Calculations on Dy5Au2Sb [I4/mcm] with r²SCAN yield a Fermi-level DOS including spin-orbit effects of 0.79 per eV per atom.
Calculations on ScAu2Zn2Ga2 [R-3m, no. 166] with r²SCAN yield a Fermi-level DOS including spin-orbit effects of 0.28 per eV per atom.
With r²SCAN, we obtain for CsNiPu2S4 [Cmcm, no. 63] a Fermi-level DOS including spin-orbit effects of 0.36 per eV per atom.
With r²SCAN, we obtain for Ag5Au6Sb [Immm, no. 71] a Fermi-level DOS including spin-orbit effects of 0.27 per eV per atom.